DFT results

formula; symmetry; system; functional; remark; result; expt.
Mn₂FePtPd₂; P4mm; -; r2SCAN+rVV10; not the ground state; "reflectivity R(λ = 589 nm) 54.70 %; n(589 nm) 2.296; imaginary part of the refractive index at 589 nm 3.068; n(193 nm) 1.090; imaginary part of the refractive index at 193 nm 1.885"; -
L12 TiAl₃; -; biaxial ε∥ = -0.75%, (001) plane; GGA-PBEsol; -; "reflectivity R(λ = 589 nm) 51.16 %; n(589 nm) 3.248; imaginary part of the refractive index at 589 nm 2.925; n(193 nm) 0.758; imaginary part of the refractive index at 193 nm 3.122"; -
NbGe₇C₈; P3m1; -; OFR2; -; "reflectivity R(λ = 589 nm) 30.10 %; n(589 nm) 3.405; imaginary part of the refractive index at 589 nm 0.284; n(193 nm) 3.022; imaginary part of the refractive index at 193 nm 2.787"; -
Ru₆CoAu; Pm3̄; -; GGA-PBEsol; -; "reflectivity R(λ = 589 nm) 71.30 %; n(589 nm) 2.451; n(193 nm) 0.897; imaginary part of the refractive index at 193 nm 2.117"; -
KFeO6I; P312; at 5 GPa; HSE06; -; "reflectivity R(λ = 589 nm) 11.41 %; n(589 nm) 2.020; imaginary part of the refractive index at 589 nm 0.000; n(193 nm) 2.037; imaginary part of the refractive index at 193 nm 0.679"; -
AuAgNi₆In₄; P3m1; -; r²SCAN; -; "reflectivity R(λ = 589 nm) 50.47 %; n(589 nm) 2.266; imaginary part of the refractive index at 589 nm 2.763; n(193 nm) 1.299; imaginary part of the refractive index at 193 nm 2.049"; -
In3AlP2Sb2; P3m1; -0.5% biaxial strain in the (10-10) plane; r²SCAN; -; "reflectivity R(λ = 589 nm) 35.59 %; n(589 nm) 3.906; imaginary part of the refractive index at 589 nm 0.434; n(193 nm) 1.131; imaginary part of the refractive index at 193 nm 2.357"; -
ordered Ir₂Te₁.₂₅S₁.₇₅; P1; biaxial ε∥ = -1.2%, (001) plane; GGA-PBEsol; -; "reflectivity R(λ = 589 nm) 49.50 %; n(589 nm) 4.291; imaginary part of the refractive index at 589 nm 2.448; n(193 nm) 1.841; imaginary part of the refractive index at 193 nm 2.109"; -
rock-salt SnTe; Fm3̄m; [111] axis strained uniaxially by +1.5%; r²SCAN; -; "reflectivity R(λ = 589 nm) 72.22 %; n(589 nm) 2.975; imaginary part of the refractive index at 589 nm 5.200; n(193 nm) 1.550; imaginary part of the refractive index at 193 nm 1.662"; unstrained SnTe (rock salt, Fm-3m): refractive index 6.5 (300 K)
3R graphite (C); -; [0001] axis strained uniaxially by +2%; r2SCAN+rVV10; -; "reflectivity R(λ = 589 nm) 26.94 %; n(589 nm) 2.508; imaginary part of the refractive index at 589 nm 1.194; n(193 nm) 0.841; imaginary part of the refractive index at 193 nm 0.613"; unstrained C (diamond, Fd-3m): refractive index 2.417 (average index)
Lu₃ScSb₄; Pm3̄m; [111] axis strained uniaxially by +1.5%; r²SCAN; -; "reflectivity R(λ = 589 nm) 41.14 %; n(589 nm) 3.661; n(193 nm) 1.438; imaginary part of the refractive index at 193 nm 1.966"; -
Yb₃InC; Pm3̄m; -; BEEF-vdW; -; "reflectivity R(λ = 589 nm) 53.47 %; n(589 nm) 1.238; imaginary part of the refractive index at 589 nm 2.373; n(193 nm) 0.631; imaginary part of the refractive index at 193 nm 1.285"; -
Ti₃Pb; Pm3̄m; -; v2-sregTM; -; "reflectivity R(λ = 589 nm) 59.54 %; n(589 nm) 2.820; imaginary part of the refractive index at 589 nm 3.645; n(193 nm) 1.275; imaginary part of the refractive index at 193 nm 2.800"; -
Fe₅Al₃; Cmmm; +1.5% axial strain along [001] at fixed cross-section; BEEF-vdW; doubtful; "reflectivity R(λ = 589 nm) 59.09 %; n(589 nm) 2.844; imaginary part of the refractive index at 589 nm 3.610; n(193 nm) 1.885; imaginary part of the refractive index at 193 nm 1.870"; -
V₂FeC₂; Cmc2₁; -; GGA-PBEsol; -; "reflectivity R(λ = 589 nm) 52.21 %; n(589 nm) 3.127; imaginary part of the refractive index at 589 nm 3.024; n(193 nm) 1.940; imaginary part of the refractive index at 193 nm 2.380"; -
ScAuGa; P-6m2; -; r²SCAN; -; "reflectivity R(λ = 589 nm) 49.88 %; n(589 nm) 2.993; imaginary part of the refractive index at 589 nm 2.818; imaginary part of the refractive index at 193 nm 2.126"; -
CdHfF6; P4/mmm; -2.25% biaxial strain in the (001) plane, other dimensions held; r²SCAN; doubtful: differences from other cells or methods may come from unequal k-meshes, smearings or other settings; "reflectivity R(λ = 589 nm) 2.564 %; n(589 nm) 1.381; imaginary part of the refractive index at 589 nm 0.003"; -
CeNiSi; P6₃/mmc; -; GGA-PBEsol; doubtful: differences from other cells or methods may come from unequal k-meshes, smearings or other settings; "reflectivity R(λ = 589 nm) 55.67 %; n(589 nm) 2.779; imaginary part of the refractive index at 589 nm 3.285"; -
ZnTi₂O₄; Cmcm; using the ZnAl₂O₄ cell parameters; GGA-PBEsol; -; "reflectivity R(λ = 589 nm) 45.77 %; n(589 nm) 1.380; imaginary part of the refractive index at 589 nm 2.125; n(193 nm) 2.345; imaginary part of the refractive index at 193 nm 0.967"; -
WC; P4/nmm; -; r²SCAN; -; "reflectivity R(λ = 589 nm) 67.28 %; n(589 nm) 2.050; n(193 nm) 2.327"; -
PtSbS; P2₁3; -; r²SCAN; -; "reflectivity R(λ = 589 nm) 37.77 %; n(589 nm) 3.340; n(193 nm) 1.880; imaginary part of the refractive index at 193 nm 2.068"; -
Zr₂MoSi₂; P4/mbm; -; BEEF-vdW; -; "reflectivity R(λ = 589 nm) 54.52 %; n(589 nm) 3.716; imaginary part of the refractive index at 589 nm 3.231; n(193 nm) 2.242; imaginary part of the refractive index at 193 nm 2.552"; -
V5Ru4Co; P4/mmm; -; BEEF-vdW; doubtful; "reflectivity R(λ = 589 nm) 65.66 %; n(589 nm) 4.911; imaginary part of the refractive index at 589 nm 4.718; n(193 nm) 0.815; imaginary part of the refractive index at 193 nm 2.549"; -
CdTe; P6₃/mmc; P = 4 GPa; vdW-DF2; -; "reflectivity R(λ = 589 nm) 33.57 %; n(589 nm) 3.555; imaginary part of the refractive index at 589 nm 0.811; n(193 nm) 1.208; imaginary part of the refractive index at 193 nm 1.916"; CdTe (F-43m) at ambient pressure: refractive index 2.74 (single crystal, average index)